the gas-phase reaction AsMe3 + HF → AsMe2F + CH4 was studied in r2SCAN-D4//PBE0-D3(BJ) (remark: not checked against measurements; the barrier from the reactants' complex may be much higher), where its one-step activation enthalpy at 298 K relative to the separated reactants equals 175.6 kJ/mol.
The reaction O-H* + Ru(EtCp)2 → O-Ru(EtCp)* + EtCpH (Ru(EtCp)2 = bis(ethylcyclopentadienyl)ruthenium) at a full inhibitor layer of butyl(dimethylamino)dimethylsilane (bound by SiMe2(nBu)(NMe2) + H* → SiC6H15* + C2H7N; 0.7 per nm²) on methylated amorphous SiO2 (a model of SiOCH), with 2.8 Si-CH3 and 1.4 OH per nm² (1.45 nm² cell, gas at 10 Pa) was studied in transition-state theory on ωB97M-V//r2SCAN+rVV10 (remark: not checked against measurements; one patch of a glass that a learned potential made; the slab may have a lower form; with estimated vibrations), where its base-10 logarithm of the per-site net rate in s⁻¹ at 150 °C, assuming no competing reactions equals -28.7, its base-10 logarithm of the per-site net rate in s⁻¹ at 250 °C, assuming no competing reactions equals -22.5 and its base-10 logarithm of the per-site net rate in s⁻¹ at 350 °C, assuming no competing reactions equals -18.7.
the gas-phase reaction SiMe3(CH2tBu) → SiMe3 + CH2tBu was studied in PBE0-D3(BJ), where its d(Si-C) to the leaving ligand in the reactant equals 1.891 Å, its Wiberg-Mayer bond order to the leaving group (total) equals 0.88, its relaxed force constant of the cleaved bond, before cleavage equals 264 N/m, its net Bader charge on the leaving group in the reactant equals -0.70 e and its electronic dissociation energy to frozen fragments equals 407 kJ/mol.
Within PBEsol on r2SCAN+rVV10 geometries, a BaTiO3(001) thin-film capacitor (polar tetragonal P4mm phase) with TiC(001) electrodes at zero bias (short circuit) (16 cation planes thick, ending in TiO2 below and BaO above, rock-salt TiC strained to fit the film, abrupt single-domain model, polarized away from the top interface) (remark: the same calculation in HSE06 missed its lab check; the electrode is strained by up to 8.2%; sensitive to the k-mesh; carriers spilled into the film in r2SCAN+rVV10, so barriers and fields reflect a pinned band edge, not the interface) is found to have a conduction-band offset from the electrode Fermi level (P away from the interface) of -0.17 eV, an n-type Schottky barrier with polarisation pointing towards the interface of -0.16 eV, a Φp (P pointing away from the interface) of 2.00 eV and a Schottky barrier for holes ΦBp (P toward the contact) of 1.98 eV.
Within DFT-r2SCAN, the complex formed by substitutional nitrogen and substitutional zinc in Si (net charge -1 e) (remark: such values missed their lab check; one k-point can split like atoms by about 0.3 eV; the frozen core may make Si's shifts 10 to 20% too large) is found to have a Si 2p binding energy shift relative to defect-free bulk in the initial-state approximation (single atom 2.5 Å from the defect centre) of 0.74 eV, an initial-state Si 2p core-level binding-energy shift relative to the perfect crystal, averaged over 2 atoms 2.6 Å from the defect center of 0.76 eV, an initial-state Si 2p core-level binding-energy shift relative to the perfect crystal, averaged over 3 atoms 3.1 Å from the defect center of -0.93 eV, an initial-state Si 2p core-level binding-energy shift relative to the perfect crystal, averaged over 5 atoms 3.8 Å from the defect center of -0.11 eV, an initial-state Si 2p core-level binding-energy shift relative to the perfect crystal, averaged over 2 atoms 4.1 Å from the defect center of -0.41 eV and an initial-state Si 2p core-level binding-energy shift relative to the perfect crystal, averaged over 3 atoms 4.7 Å from the defect center of -0.22 eV.
A Ru atom (bonded to 7 C, and to 3 Ru of the surface) of intact adsorbed tricarbonyl(1,3-cyclohexadiene)ruthenium on Ru(0001), with a quarter layer of O in hcp hollows (2×2) (coverage 0.99 per nm²) was studied in RPBE ΔSCF on r2SCAN+rVV10 geometries (remark: not checked against measurements; less sure for a transition metal in a compound), where its core-level Ru 3d5/2 binding-energy shift (relative to Ru bonded to 7 C in gaseous Ru(chd)(CO)3, after adding the adsorbate-free surface's work function) equals -1.52 eV.
Within r2SCAN+rVV10, wurtzite AlN with B on 8.33% of the cation sites ((0001) film at +2% biaxial strain, one quasi-random Al44B4N48 cell, single domain) is found to have a frozen-ion piezoelectric stress coefficient e33 of -0.34 C/m2, an e33 − e33^(0), with e33^(0) the clamped-ion term of 2.22 C/m2 and a clamped-ion component C33 of the elastic tensor of 456 GPa.
the gas-phase dissociative ionization e⁻ + RuCpMe(CO)2 → RuCp(CO)2 + CH3⁺ + 2 e⁻ was studied in r2SCAN-D4//ωB97X-D3(BJ) (remark: not checked against measurements), where its thermochemical threshold Eth(0 K) equals 12.32 eV.
Within DFT-HSE06, copper substituting for hafnium in HfZrO4 in No. 7 (polar orthorhombic phase, Hf and Zr in alternate (001) planes, charge -1, spin 1, about C1 symmetry, nucleus: O with 1 Cu at 1.93 Å and 2 Zr at 2.04 to 2.16 Å, 1.93 Å from the atom with the most spin) is found to have a site-projected net spin of p character (PAW sphere) of 0.229 electrons.
Within r2SCAN-D4//ωB97X-D3(BJ), gaseous RuF (name: ruthenium monofluoride) (remark: not checked against measurements; includes a large, rough spin-orbit shift; not a one-electron transition, so may not be a spectrum's first strong band) is found to have a vertical EA of 1.41 eV and a vertical detachment energy of the anion of 1.55 eV.
Within rev-vdW-DF2, CH2C(CH)N adsorbed on Mo(111) (remark: this method missed its lab check) is found to have a formation energy relative to CH4(g), NH3(g) and H2(g) of 1.86 eV.
Within DFT-HSE06, a Ge dangling bond (backed by three Ge) with added H near the interface of GeO2 on Ge(001) (model 2) (0.0 angstroms inside the germanium from interface 2) (remark: one site in one model; a lower structure may be missing; not checked against measurements) is found to have a defect binding energy (positive if binding is favorable) relative to H_i placed 8.6 Å inside the Ge, with the Fermi energy at the VBM of Ge of 2.04 eV, an Eb (relative to H_i at 8.6 Å depth in Ge, EF = EV + Eg/2 of Ge, positive if bound) of 2.06 eV and an energy cost of moving the bound H to an interstitial site 8.6 Å into the Ge when the Fermi level lies at the Ge conduction band minimum (CBM) of 1.41 eV.
the gas-phase dissociative ionization e⁻ + Bi(OtBu) → Bi + OtBu⁺ (rearranged) + 2 e⁻ was studied in B2GP-PLYP-D3(BJ)//ωB97X-D3(BJ) (remark: not checked against measurements), where its thermochemical threshold Eth(0 K) equals 8.21 eV.
Within PBE0-D3(BJ), gaseous Pt(iPrCp)2 is found to have a shortest Pt-C bond length (center to ligand) of 2.098 Å, a r_max(Pt–C), central atom to ligand of 2.795 Å, an IAO charge on the central Pt of 0.62 e and a Bader charge of the central Pt atom of 0.28 e.
Within ωB97M-V//ωB97X-D3(BJ), the gas-phase dissociative ionization e⁻ + BF2(OH2) → BF(OH2) + F⁺ + 2 e⁻ (remark: not checked against measurements; a ligand is only loosely held, with no true bond) is found to have a thermochemical threshold Eth(0 K) of 22.33 eV.
Within rev-vdW-DF2, the reaction cyclo[CH2CH2CHCHCH]* → CpH* + H* on Si-terminated HfSi(210) (axes b < c < a) (remark: this method missed its lab check) is found to have an activation energy from the adsorbed reactant of 0.60 eV.
Sulfur substituting for oxygen in bromellite (BeO) was studied in DD-RSH-CAM (remark: the carriers may be the host's own; a charge may not be stable; the host's gap may be too wide), where its transition level (4+/2+) above Ev equals 1.94 eV and its transition level (4+/2+) below Ec equals 9.73 eV.
the gas-phase ion-pair formation e⁻ + MeNHNH2 → CH3NNH2⁺ + H⁻ + e⁻ (parent molecule: methylhydrazine) was studied in B2GP-PLYP-D3(BJ)//ωB97X-D3(BJ) (remark: not checked against measurements), where its thermochemical threshold Eth(0 K) equals 9.73 eV.
The reaction O-[C3H9Si]* + Ru(EtCp)2 → O-Ru(EtCp)* + [C3H9Si]EtCp (Ru(EtCp)2 = bis(ethylcyclopentadienyl)ruthenium) at a full inhibitor layer of (dimethylamino)trimethylsilane (bound by SiMe3(NMe2) + H* → SiC3H9* + C2H7N; 2.7 per nm²) on amorphous Al2O3 with 7.2 OH per 100 Å² of surface (in-plane cell area 1.11 nm², pressure of the gas 10 Pa) was studied in transition-state theory on rev-vdW-DF2//r2SCAN+rVV10 (remark: not checked against measurements; a higher saddle may lie on the way; from a constrained structure, not a true saddle; one patch of a glass that a learned potential made; the slab has a lower form; with estimated vibrations), where its base-10 logarithm of the unimolecular rate constant from the adsorbed state in s⁻¹ at 250 °C equals -29.0.
one Nb atom on free-standing pristine monolayer 1T-ZrS2 was studied in r2SCAN+rVV10 (remark: not checked against measurements), where its through-plane migration barrier across the sheet from the landing site equals 2.61 eV.
A Ga atom (bonded to 4 O; 3.27 Å from the defect) at an O vacancy holding one H (charge -1; as H on metal; the missing O was bonded to 2 Ga and 1 Zn; nearest metals Ga at 1.9 Å, Zn at 1.9 Å, Ga at 2.4 Å, Zn at 3.2 Å and Ga at 3.3 Å) in amorphous Ga-Zn mixed oxide with a molar Ga-to-Zn ratio of 1:1 was studied in DFT-r2SCAN (remark: such values missed their lab check; a learned potential made the glass; metals trap two of the electrons, and in HSE06 such forms are almost never as stable as charge +1), where its ⁷¹Ga quadrupolar coupling constant C_Q equals 13.6 MHz and its quadrupolar asymmetry parameter ηQ equals 0.23.
Within transition-state theory on optB88-vdW//r2SCAN+rVV10, the reaction HfCl4 → HfCl3* + Cl* at a full inhibitor layer of diethyl sulfide (bound by Et2S → C2H5S* + C2H5*; 2.7 per nm²), less one molecule per cell, on clean W(110) surface (in-plane cell area 1.48 nm², pressure of the gas 10 Pa) (remark: not checked against measurements; the product can fall back, so it assumes a further step that takes 1 s; with estimated vibrations) is found to have a base-10 logarithm of the per-site net rate in s⁻¹ at 150 °C, assuming no competing reactions of -3.2, a base-10 logarithm of the per-site net rate in s⁻¹ at 250 °C, assuming no competing reactions of -2.5 and a base-10 logarithm of the per-site net rate in s⁻¹ at 350 °C, assuming no competing reactions of -2.0.
The (1 1 -1) surface plane of WSi2 (C11b structure, unreconstructed, vicinal to (110), third lowest-energy edge termination in PBEsol at midway chemical potentials, whose least coordinated atom is W with 5 neighbours, with 1 fewer Si atom per period than the crystal and its terraces would have) was studied in DFT-PBEsol (remark: not checked against measurements), where its surface energy (chemical potentials midway between the pure elements' limits) equals 3.26 J/m².
An In atom (bonded to 4 O at 2.03 to 2.08 Å) in amorphous InGaZnO4 with a low mass density of 5.24 g cm⁻³ (pristine, quenched model 8) was studied in HSE06 on r2SCAN geometries (remark: such values missed their lab check, which had only other elements; a learned potential made the glass), where its C_Q (e²qQ/h) of ¹¹⁵In equals 273 MHz.
Within DD-r2SCAN, Ti on Al's site next to interstitial H in wurtzite AlN in P63mc (in its lowest form at each charge) (remark: the pair may not be bound; not checked against measurements) is found to have a ΔV_rel (q = +2, EF = EV) of 5.8 Å^3, a defect relaxation volume in charge state +2 at EF = E_CBM of 19.9 Å^3, a formation energy shift per percent of tensile biaxial (001) strain, q = +2, at EF = EV of 68 meV/%, a lowest slope of formation energy vs. tensile strain among defect orientations, uniaxial stress along [100], charge +2, Fermi level at the valence band maximum of -5 meV/% and a maximum strain derivative of the defect formation energy over orientations, uniaxial tension along [100], charge state +2, Fermi level at the VBM of 42 meV/%.
Within binary-encounter-Bethe (BEB) theory on Hartree-Fock orbitals with an ωB97M-V threshold, gaseous TiOCl (name: chlorooxotitanium) (remark: not checked against measurements; its ionization threshold is unsure; Hartree-Fock's electronic state may differ from DFT's) is found to have a kiz (Maxwellian, Te = 2 eV) of 2.1e-16 m³/s, a kiz (Maxwellian, Te = 3 eV) of 1.7e-15 m³/s, a kiz (Maxwellian, Te = 5 eV) of 1.1e-14 m³/s and a kiz (Maxwellian, Te = 10 eV) of 5.8e-14 m³/s.
Within r2SCAN+rVV10, an MFM capacitor of tetragonal (P4mm) PbTiO3 (001) with its Ni-terminated NiAl(001) top and bottom electrodes shorted (17 cation planes thick, ending in PbO, CsCl-type NiAl strained to fit the film, abrupt single-domain model, at the interface that the polarization points toward) (remark: not checked against measurements) is found to have a distance along the interface normal from the film's last cations to the 1st electrode layer of 2.41 Å, an out-of-plane buckling of the electrode's atomic layer adjacent to the film of 0.20 Å, a Bader charge per unit area of the electrode half nearer the interface of -0.85 e/nm², an avg. Bader charge, outermost film O of -1.18 e and a maximum protrusion of film oxygen beyond the film's outermost cations of -0.38 Å.
an interstitial N2 molecule in amorphous In-Ga-Zn oxide (In:Ga:Zn = 3:1:1) (at a void-edge site hosting molecular N2 at q = 0, neither N coordinated to a metal, EF = EC, N2 gas reference) was studied in HISS (remark: a learned potential made the glass; not checked against measurements; without dispersion; one site in one model), where its defect formation energy, q = 0 equals 0.25 eV.
the N-for-O substitution in amorphous Ga-Zn oxide with 1 Ga to every 5 Zn (in place of an O atom that was bonded to four Zn atoms at 1.93, 1.95, 1.95 and 2.02 Å) was studied in HISS (remark: a learned potential made the glass; not checked against measurements, and a related check on crystals missed; a single hole may be bound too weakly; one site in one model), where its effective U parameter (correlation energy) equals 0.49 eV.
Within scalar-relativistic LDA, an isolated pair of neutral Rb and Re atoms (lowest electronic state found, relative to the separate atoms) (remark: not checked against measurements; lacks spin-orbit coupling, which matters here) is found to have a two-body interaction energy at 1.8 Å separation of 6.101 eV, a two-body interaction energy at 2 Å separation of 2.306 eV, a two-body interaction energy at 2.2 Å separation of 0.855 eV, a two-body interaction energy at 2.4 Å separation of -0.032 eV, a two-body interaction energy at 2.6 Å separation of -0.515 eV and a two-body interaction energy at 2.8 Å separation of -0.757 eV.
The reaction N-H* + HfCl4 → N-HfCl3* + HCl at a full inhibitor layer of acetylacetone (enol) (bound by Hacac + NH2* → C5H7O2* + NH3; 3.4 per nm²) on amorphous Si3N4 film surface with NH2 and NH site densities of 4.3 and 4.3 nm⁻², respectively (in-plane cell area 1.16 nm²) was studied in HSE06-D3(BJ)//r2SCAN+rVV10 (remark: not checked against measurements; its edge-sharing tetrahedra may be unusually reactive; one patch of a glass that a learned potential made; the slab has a lower form), where its reaction energy to the fully separated products, referenced to the separated reactants equals 1.01 eV.
Within ωB97M-V//ωB97X-D3(BJ), the gas-phase dissociation Zr(NEtMe)3⁺ (rearranged) → Zr(NEtMe)2⁺ (rearranged) + NEtMe (remark: not checked against measurements) is found to have a 0 K dissociation energy of 4.11 eV.